interstitial oxygen near the interface between amorphous Al<sub>2</sub>O<sub>3</sub> and the underlying amorphous InGaZn<sub>4</sub>O<sub>7</sub>, 5.1 Å from interface 1 in a-Al<sub>2</sub>O<sub>3</sub>, bonded to 3 Al for q = 0 and to 3 Al for q = -2; HISS (remark: one site in one model; shallow levels aren't counted; the defect moves or rebonds away from this site); q(E<sub>F</sub> = E<sub>VBM</sub>), a-InGaZn<sub>4</sub>O<sub>7</sub>: 0.00 e; defect charge state with the Fermi level at the conduction band edge of amorphous InGaZn<sub>4</sub>O<sub>7</sub>: -2 e